DFT results

r²SCAN gives Hg substituting for Na (site 2 of 2) in Na2TaBiO6 (R3) (1 in 8) a lattice constant a of 5.597 angstrom and a relative change in volume per atom of 1.891 %.

PBEsol predicts that trigonal Mn2PtNi9 (P-3m1) has a lattice constant a of 5.011 angstrom, a unit-cell edge length c of 6.142 angstrom, a density of 10.36 g/cm3, a mean nearest-neighbour (NN) spacing of 2.481 angstrom and a shortest interatomic distance of 2.469 angstrom.

r²SCAN gives tetragonal Co2PdNi (I-4m2) a lattice constant a of 3.705 angstrom, a unit-cell edge length c of 6.937 angstrom, a density of 9.868 g/cm3, a mean nearest-neighbour (NN) spacing of 2.538 angstrom and a shortest interatomic distance of 2.538 angstrom.

r²SCAN gives a Be atom occupying an Al lattice site (Be_Al) in monoclinic WAlO4 (C2/m) (1 in 6) a lattice constant a of 9.125 angstrom, a b-axis length of 5.744 angstrom, a unit-cell edge length c of 4.567 angstrom, a doped-site bond distance d_avg, averaged over the 6 nearest neighbours of 2.039 angstrom and a relative change in volume per atom of 0.719 %.